Simulation summary

At the PBEsol at r²SCAN's lattice level, a substitutional tin atom next to fluorine at an interstitial site (Sn$_{\mathrm{Si}}$–F$_{\mathrm{i}}$) in diamond cubic silicon (charge -1, C3v symmetry, atom: the defect's F, with 1 Si as neighbours) shows a highest local vibrational mode (LVM) frequency with only this atom allowed to move (64-site supercell, single-k-point sampling) of 315 cm⁻¹.
At the r²SCAN level, C on O's site next to interstitial H in monoclinic HfO2 in P21/c (charge -1, at a 4-fold site of O, C1 symmetry, atom: the defect's H, with 1 C and 3 Hf as neighbours) shows an ω$_E$ (stiffest axis, all other atoms clamped) of 2810 cm⁻¹, an Einstein wavenumber along the intermediate principal axis (all other atoms fixed) of 1092 cm⁻¹ and an Einstein wavenumber along the softest principal axis (all other atoms fixed) of 540 cm⁻¹.
At the r²SCAN level, a carbon-on-silicon antisite defect next to a nitrogen substitutional on carbon (C$_{\mathrm{Si}}$–N$_{\mathrm{C}}$) in 4H-silicon carbide (4H polytype, charge +1, Cs symmetry, atom: the defect's C, with 3 C as neighbours) shows an ω$_E$ (stiffest axis, all other atoms clamped) of 829 cm⁻¹, an Einstein wavenumber along the intermediate principal axis (all other atoms fixed) of 823 cm⁻¹ and an Einstein wavenumber along the softest principal axis (all other atoms fixed) of 648 cm⁻¹.
According to r²SCAN, Ge on Si's site next to P on Si's site in alpha-quartz SiO2 in P3221 (charge +1, C1 symmetry, atom: the defect's P, with 4 O as neighbours) has an ω$_E$ (stiffest axis, all other atoms clamped) of 778 cm⁻¹, an Einstein wavenumber along the intermediate principal axis (all other atoms fixed) of 759 cm⁻¹ and an Einstein wavenumber along the softest principal axis (all other atoms fixed) of 744 cm⁻¹.
According to HSE06 at r²SCAN's lattice, a carbon substitutional on nitrogen next to oxygen at an interstitial site (C$_{\mathrm{N}}$–O$_{\mathrm{i}}$) in β-silicon nitride (charge 0, Cs symmetry, atom: the defect's C, with 1 O and 3 Si as neighbours) has an ω$_E$ (stiffest axis, all other atoms clamped) of 885 cm⁻¹.